DFT results

## monoclinic Sr$_3$GaSb$_3$(1 0 0) surface (space group P2$_1$/c, monoclinic)
the study of adsorption in HSE06+D4 (starting from r²SCAN+rVV10's structures) results
O adsorption energy (HSE06+D4): -0.22 eV
S adsorption energy (HSE06+D4): -1.38 eV
E$_{ads}$(O) − E$_{ads}$(S) (HSE06+D4): 1.16 eV